Crystal	Symmetry	Theory	Remark	Ca2Bi2O7–Ca2Sb2O7 mixing energy (Imma endmembers as reference) [meV/atom]
Ca2BiSbO7	Imma	TPSSh	doubtful: it includes the strain energy of another functional's geometry	21.29